First-principles data

Compound; Symmetry; System; Functional; Remark; Result
Ba2AlBiO6; Fm-3m; -; AK13; doubtful; harmonic mean of the directional hole effective masses 1.163 m_0
Ti3Ir2Si3; P-62m; -; r2SCAN; -; atomic volume 15.2 Å^3/atom
PtNi2Ga; P4/mmm; -; HISS; doubtful: it relaxed to a cell whose proportions differ from the given one's by over 8%; lowest optical-branch frequency at the BZ center (negative for an imaginary mode) 111.7 cm⁻¹
Mg5Zr3; I4/mmm; -; MS2; -; ΔH_f 0.09 eV per atom
Hf2SSe2Te; P3m1; +0.75% uniaxial strain along [11-20]; rVV10; without LO-TO splitting; ω_max(Γ) 279 cm⁻¹
InYScAl; F-43m; -; r2SCAN; -; "ρ 4.994 g/cm3; nearest-neighbor distance averaged over all atoms 3.099 Å; lattice parameter along the a axis 7.157 Å; average distance from the In site to its 8 nearest neighbors 3.099 Å"
VO2(R); -; +2% axial strain along [110] at fixed cross-section; PET-OMat-S (machine-learned potential); doubtful: it relaxed to a cell whose proportions differ from the given one's by over 8%; "E_strain 5.811 meV per atom; uniaxial stress (tension positive) 8.712 GPa"
TiAg2In; P4mm; -; HSE06; -; atomic volume 18.4 Å^3/atom